Crystal; System; Theory; Remark; Shear domain wall width (Frenkel-Kontorova model) [nm]
a bilayer of α-In2Se3 (fourfold side down) on α-In2Se3 (fourfold side up) sliding from AcBbA BcCaB to AcBbA CaAbC stacking; at +4% biaxial strain, sites lettered from the bottom, anions in capitals; rev-vdW-DF2; "the same calculation in r2SCAN+rVV10 missed its lab check; sensitive to the choice of valence shells"; 2.83